SiO2 (amorphous) with 2.1 × 10¹⁴ OSiMe3/cm² and 2.1 × 10¹⁴ OH/cm², etch step (*O)3Si(OH) + HF(g) + HF(g) → (*O)3SiF + HF(g) + H2O(g) (HF replacing OH, with a second HF as the proton's relay), Si center with Si-O distances of 1.60, 1.61, 1.62 and 1.65 Å before reaction, 1.62 Å bond cleaved, 1.45 nm² simulation cell by r²SCAN+rVV10 (remark: one patch of a glass that a learned potential made; one site of one small amorphous model) → zero-point correction to the activation barrier (from the adsorbed state) 0.02 eV, zero-point correction to the transition-state energy (relative to the separated reactants) 0.19 eV, zero-point correction to the co-adsorption energy of both molecules before reaction 0.17 eV, zero-point correction to the reaction energy (from the separated reactants to the separated products) 0.01 eV